DD-PBE0 gives F interstitial in amorphous InGaZnO₄ (fluoride site at q = -1, F–Zn bond lengths 1.99, 2.08 and 2.44 Å, E_F at the CBM, referenced to ½F₂) (remark: a learned potential made the glass; not checked against measurements; one site in one model) a formation energy (charge -1) of -3.39 eV.
HSE06 (relaxed in HSE06) predicts that a single N-for-O substitution in an amorphous oxide with cation composition In:Ga:Zn = 5:1:3 (relative to half a molecule each of N₂ and O₂, electron chemical potential at the CBM, O site with original nearest neighbours Zn at 1.90, 2.10 Å and In at 2.11, 2.15 Å) (remark: a learned potential made the glass; not checked against measurements, and a related check on crystals missed; one site in one model) has a formation energy (charge +1) of 5.28 eV and a formation energy (charge -1) of 4.04 eV.
rev-vdW-DF2 gives SiI₂N(CH₃)₂ adsorbed on Si-terminated t-WSi₂(112) (remark: this method missed its lab check) a formation energy (against CH4(g), NH3(g), SiH4(g), HI(g) and H2(g)) of -2.00 eV.
optB88-vdW//rev-vdW-DF2 gives CH₂CH(O)CHCH_ads on molybdenum (110) (remark: the same calculation in rev-vdW-DF2 missed its lab check) a formation energy (against CH4(g), H2O(g) and H2(g)) of 2.09 eV.
optB88-vdW//rev-vdW-DF2 gives RuO(tmm) adsorbed on Ru(0001) (tmm: trimethylenemethane) (remark: the same calculation in rev-vdW-DF2 missed its lab check) a formation energy (against Ru(s), CH4(g), H2O(g) and H2(g)) of 3.34 eV.
HISS predicts that a single Cl-for-O substitution in an amorphous oxide with cation composition In:Ga:Zn = 1:2:1 (at an O site originally bonded to Ga at 1.84 Å, Zn at 1.88 Å, Ga at 1.88 Å, Fermi level at the conduction band minimum, against ½Cl2 and ½O2) (remark: a learned potential made the glass; not checked against measurements; one site in one model; may include the glass's own relaxation) has a formation energy (charge +1) of 2.69 eV.
DFT-HSE06 gives interstitial H near the interface of amorphous Al2O3 on amorphous In3GaZn2O8 (2.8 Å into the amorphous In3GaZn2O8 from interface 1, bonded to 1 O at charge +1, bonded to 1 In + 1 Zn at charge -1, Fermi level at the VBM of amorphous In3GaZn2O8, against H2 molecules) (remark: one site in one model; not checked against measurements) a formation energy (charge 0) of 2.28 eV and a formation energy (charge -1) of 3.55 eV.
DD-PBE0 predicts that the F_O defect in amorphous Ga₂O₃ (O site initially coordinated by four Ga (1.86, 1.94, 2.05, 2.08 Å), Fermi level at the CBM, chemical potentials from ½F₂ and ½O₂) (remark: a learned potential made the glass; not checked against measurements; one site in one model; the ion has left its site, so it's more like an interstitial near a neutral vacancy) has a formation energy (charge -1) of 0.00 eV.
optB88-vdW//rev-vdW-DF2 predicts that Ni/Si-terminated NiSi(111) with adsorbed CH₃CH₂CHC (remark: the same calculation in rev-vdW-DF2 missed its lab check) has a formation energy (against CH4(g) and H2(g)) of 2.93 eV.
r2SCAN+rVV10//rev-vdW-DF2 gives P2/γ-TiAl(110) (Al-terminated) (remark: the same calculation in rev-vdW-DF2 missed its lab check; the slab's lower magnetic state isn't used) a formation energy (against PH3(g) and H2(g)) of -3.17 eV.
r2SCAN+rVV10//rev-vdW-DF2 gives Al(hfac)Cl adsorbed on Al-terminated θ-CuAl2(001) (hfac: hexafluoroacetylacetonate) (remark: the same calculation in rev-vdW-DF2 missed its lab check) a formation energy (against Al(s), HCl(g), H2O(g), CH4(g), HF(g) and H2(g)) of 5.14 eV.
rev-vdW-DF2 gives cyclo[C(CH)CHCHCHCH] on Ni-terminated δ-Ni₂Si(100) (axes b < a < c) (remark: this method missed its lab check) a formation energy (against CH4(g) and H2(g)) of 6.05 eV.